First-principles data

Within PBEsol, SrVNO$_2$ (Ima2) is found to have a formation energy of -2.2 eV per atom.
Sc$_2$Ag$_3$ (I4/mmm) was studied in mBEEF, where its formation energy equals -0.4 eV per atom.
Within MS2, Y$_2$CBr$_2$ (R$\bar{3}$m) (remark: doubtful: it includes the strain energy of another functional's geometry) is found to have a formation energy of -1.5 eV per atom.
Within HSE06, HgCu$_2$SiS$_2$Se$_2$ (Fmm2) is found to have a formation energy of -0.5 eV per atom.
InGa$_2$Al$_3$N$_6$ (P3m1) was studied in r2SCAN, where its formation energy equals -1.0 eV per atom.
Within RPA@r2SCAN, SrTe (P63/mmc) is found to have a formation energy of -2.0 eV per atom.
Zn4SeS2Te (Pmm2) was studied in BEEF-vdW (remark: doubtful: it relaxed to a cell whose proportions differ from the given one's by over 8%), where its formation energy equals -0.5 eV per atom.
NbWMo$_2$Se$_8$ (Pmm2) was studied in rVV10, where its formation energy equals -0.6 eV per atom.
CaCu$_2$Sn$_2$ (C2/m) was studied in r2SCAN+D3(BJ), where its formation energy equals -0.3 eV per atom.
Within LDA, TiRu$_2$ (Cmcm) (remark: doubtful: it includes the strain energy of another functional's geometry) is found to have a formation energy of -0.2 eV per atom.
Within PBEsol, AgAlTe$_2$O$_8$ (C2/m) is found to have a formation energy of -1.1 eV per atom.
Within LDA, Mo$_6$GeSi$_2$ (P$\bar{6}$2m) is found to have a formation energy of -0.2 eV per atom.